Computed values

1. InBN2 in Cm, no. 8: DFT (PBEsol) (remark: doubtful) low-frequency dielectric constant 26.9
2. Hf3ZrO8 in P-42m: DFT (PBEsol) low-frequency dielectric constant 60.8
3. rutile titanium dioxide in P42/mnm, no. 136, -2.4% [001] uniaxial strain: PBE+D3(BJ)-ATM low-frequency dielectric constant 446.8; vs expt.: unstrained TiO2 (rutile, P42/mnm): static permittivity = 173 (single crystal, along the principal crystal axis)
4. diamond (carbon), external pressure of 4 GPa: DFT (PBE) low-frequency dielectric constant 5.8; vs expt.: C (diamond, Fd-3m) at ambient pressure: static permittivity = 5.5 (298 K)